With MACE-MPA-0 (machine-learned potential), we obtain for ordered In₀.₅Al₁.₅O₃ [R3] (remark: without LO-TO splitting) a highest phonon wavenumber at q = 0 (without LO–TO splitting) of 692 cm-1.
Calculations on NiCoB₂ [P2₁/m] with MACE-MPA-0 (machine-learned potential) (remark: without LO-TO splitting) yield a highest phonon wavenumber at q = 0 (without LO–TO splitting) of 692 cm-1.